DFT results

[PBEsol (partly with r²SCAN force constants) + T-matrix and Boltzmann transport] indium(III) phosphide, substitutional As on the In site, charge +1, 1 unpaired electron, no free-carrier scattering, 1e20 defects/cm³ (remark: the same calculation in r2SCAN missed its lab check on dopants that give free carriers; the defect's scattering is probably a little low; leaves out scattering by the defect's spin or reorientation; from a small supercell, whose images affect the defect strongly): average rate of phonon scattering by defects at 0.5 THz from bond-stiffness changes alone = 0.16 ns⁻¹, average rate of phonon scattering by defects at 1 THz from bond-stiffness changes alone = 4.4 ns⁻¹, average rate of phonon scattering by defects at 1.5 THz from bond-stiffness changes alone = 52 ns⁻¹, average rate of phonon scattering by defects at 2 THz from bond-stiffness changes alone = 39 ns⁻¹, average rate of phonon scattering by defects at 3 THz from bond-stiffness changes alone = 10 ns⁻¹
[PBEsol (partly with r²SCAN force constants) + T-matrix and Boltzmann transport] 4H-silicon carbide, substitutional Pd on the Si site, 4H polytype, hexagonal (h) Si site, charge +2, no free-carrier scattering, 1e20 defects/cm³ (remark: the same calculation in r2SCAN missed its lab check on dopants that give free carriers; the defect's scattering is probably a little low; from a small supercell, whose images affect the defect strongly): average rate of phonon scattering by defects at 2 THz from bond-stiffness changes alone = 0.21 ns⁻¹, average rate of phonon scattering by defects at 3 THz from bond-stiffness changes alone = 1.1 ns⁻¹, average rate of phonon scattering by defects at 4 THz from bond-stiffness changes alone = 3.7 ns⁻¹, average rate of phonon scattering by defects at 6 THz from bond-stiffness changes alone = 46 ns⁻¹, average rate of phonon scattering by defects at 8 THz from bond-stiffness changes alone = 120 ns⁻¹, average rate of phonon scattering by defects at 12 THz from bond-stiffness changes alone = 82 ns⁻¹
[r²SCAN + T-matrix and Boltzmann transport] zinc-blende GeSi (space group F-43m), interstitial Au, ordered model, charge +1, no free-carrier scattering, 1e20 defects/cm³ (remark: this method missed its lab check on dopants that give free carriers; the real, disordered material conducts heat much less well; rough, as an atom is too loosely held to be harmonic): average rate of phonon scattering by defects at 0.5 THz from bond-stiffness changes alone = 0.012 ns⁻¹, average rate of phonon scattering by defects at 1 THz from bond-stiffness changes alone = 0.22 ns⁻¹, average rate of phonon scattering by defects at 1.5 THz from bond-stiffness changes alone = 1.6 ns⁻¹, average rate of phonon scattering by defects at 2 THz from bond-stiffness changes alone = 17 ns⁻¹, average rate of phonon scattering by defects at 3 THz from bond-stiffness changes alone = 87 ns⁻¹, average rate of phonon scattering by defects at 4 THz from bond-stiffness changes alone = 94 ns⁻¹
[PBEsol (partly with r²SCAN force constants) + T-matrix and Boltzmann transport] aluminum antimonide, substitutional Ge on the Al site, charge -1, Ge relaxed off the site, like an interstitial beside a vacancy, no free-carrier scattering, 1e20 defects/cm³ (remark: the same calculation in r2SCAN missed its lab check on dopants that give free carriers; the defect's scattering is probably a little low; from a small supercell, whose images affect the defect strongly): average rate of phonon scattering by defects at 0.5 THz from bond-stiffness changes alone = 0.17 ns⁻¹, average rate of phonon scattering by defects at 1 THz from bond-stiffness changes alone = 6.7 ns⁻¹, average rate of phonon scattering by defects at 1.5 THz from bond-stiffness changes alone = 90 ns⁻¹, average rate of phonon scattering by defects at 2 THz from bond-stiffness changes alone = 86 ns⁻¹, average rate of phonon scattering by defects at 3 THz from bond-stiffness changes alone = 73 ns⁻¹
[PBEsol (partly with r²SCAN force constants) + T-matrix and Boltzmann transport] bixbyite In2O3 (space group Ia-3), interstitial P, charge +5, no free-carrier scattering, 1e20 defects/cm³ (remark: the same calculation in r2SCAN missed its lab check on dopants that give free carriers; the defect's scattering is probably a little low; rough, as an atom is too loosely held to be harmonic): average rate of phonon scattering by defects at 0.5 THz from bond-stiffness changes alone = 16 ns⁻¹, average rate of phonon scattering by defects at 1 THz from bond-stiffness changes alone = 230 ns⁻¹, average rate of phonon scattering by defects at 1.5 THz from bond-stiffness changes alone = 200 ns⁻¹, average rate of phonon scattering by defects at 2 THz from bond-stiffness changes alone = 240 ns⁻¹, average rate of phonon scattering by defects at 3 THz from bond-stiffness changes alone = 220 ns⁻¹, average rate of phonon scattering by defects at 4 THz from bond-stiffness changes alone = 210 ns⁻¹
[HSE06 (partly with r²SCAN force constants) + T-matrix and Boltzmann transport] zinc-blende AlP (space group F-43m), interstitial F, charge -1, no free-carrier scattering, 1e20 defects/cm³ (remark: the same calculation in r2SCAN missed its lab check on dopants that give free carriers; the defect's scattering is probably a little low; rough, as an atom is too loosely held to be harmonic): average rate of phonon scattering by defects at 1 THz from bond-stiffness changes alone = 0.34 ns⁻¹, average rate of phonon scattering by defects at 1.5 THz from bond-stiffness changes alone = 7.3 ns⁻¹, average rate of phonon scattering by defects at 2 THz from bond-stiffness changes alone = 85 ns⁻¹, average rate of phonon scattering by defects at 3 THz from bond-stiffness changes alone = 120 ns⁻¹, average rate of phonon scattering by defects at 4 THz from bond-stiffness changes alone = 100 ns⁻¹, average rate of phonon scattering by defects at 6 THz from bond-stiffness changes alone = 61 ns⁻¹
[HSE06 (partly with r²SCAN force constants) + T-matrix and Boltzmann transport] aluminum nitride, Au interstitial, charge +1, no free-carrier scattering, 1e20 defects/cm³ (remark: the same calculation in r2SCAN missed its lab check on dopants that give free carriers; the defect's scattering is probably a little low; rough, as an atom is too loosely held to be harmonic): average rate of phonon scattering by defects at 2 THz from bond-stiffness changes alone = 1.0 ns⁻¹, average rate of phonon scattering by defects at 3 THz from bond-stiffness changes alone = 10 ns⁻¹, average rate of phonon scattering by defects at 4 THz from bond-stiffness changes alone = 120 ns⁻¹, average rate of phonon scattering by defects at 6 THz from bond-stiffness changes alone = 140 ns⁻¹, average rate of phonon scattering by defects at 8 THz from bond-stiffness changes alone = 160 ns⁻¹, average rate of phonon scattering by defects at 12 THz from bond-stiffness changes alone = 220 ns⁻¹
[r²SCAN + T-matrix and Boltzmann transport] β-Ga2O3 (space group C2/m), Rh on Ga's site, octahedral Ga site, neutral, 1e20 defects/cm³ (remark: this method missed its lab check; the longest shear waves are probably too slow): average rate of phonon scattering by defects at 1 THz from bond-stiffness changes alone = 0.083 ns⁻¹